Within ωB97M-V/C-PCM//B3LYP-D4, the aqueous oxidation of the Si-Ge bond of Si(GeH3)(OH)2-GeH3 (a cluster model of SiGe) by H2O2 (no further explicit waters, etchant at 1 mol/L, one-step oxidation) (remark: this method missed its lab check) is found to have a ΔGRC relative to isolated reactants (T = 25 °C) of 24.5 kJ mol⁻¹, a Gibbs energy of the transition state relative to the separated reactants (Si-O forms, Ge-O forms, Si-Ge breaks, O-O breaks and H transfer, 25 °C) of 134.3 kJ mol⁻¹ and a G(product complex) − G(separated reactants) at 25 °C of -454.6 kJ mol⁻¹.